DFT results

formula  system  functional  remark  resistance-area product [fΩ m²]  mean probability of electron backscattering into the lower Au for incidence from that side [%]  electron reflection coefficient R (mean), top Ir side incidence [%]  area-normalised Landauer conductance, G/A [×10¹⁵ S/m²]
the fcc Au(111) / fcc Ir(111) junction  listed from the bottom up, matched at 12:13 surface cells, strained by up to 1.5%, each crystal's close-packed rows turned from the last one's by 16°  PBEsol + Landauer transport  the same calculation in r2SCAN missed its lab check; an idealized interface  0.700  23.0  66.0  0.6354